Simulation summary

crystal & system & functional & remark & result \\
\hline
gas-phase reaction [WOCl4]2 → 2 WOCl4 & - & r2SCAN-D4//PBE0-D3(BJ) & not checked against measurements & dissociation enthalpy ΔH at 298 K 33.5 kJ/mol \\
a-In-Ga-O (cation ratio In:Ga = 3:1) & O atom (bonded to 2 In and 1 Ga; 3.85 Å from the defect) at an O vacancy (charge +2; the missing O was bonded to 1 In and 2 Ga; nearest metals Ga at 2.1 Å, In at 2.3 Å, Ga at 2.8 Å, In at 3.4 Å and Ga at 3.4 Å) & r2SCAN & not checked against measurements; a learned potential made the glass; includes a lasting rearrangement of the glass; without the cell's charged background, about 0.2 eV higher per unit of positive charge; with the core hole its sign may differ & initial-state ΔBE(O 1s) vs. the O mean in the defect-free film -0.16 eV; initial-state oxygen 1s core-electron binding energy minus that of the same atom without the defect 0.00 eV \\